Computed values

Crystal	Space group	Theory	Elastic Debye temperature [K]
NbRh₂Hg	I4/mmm	PBEsol	342.4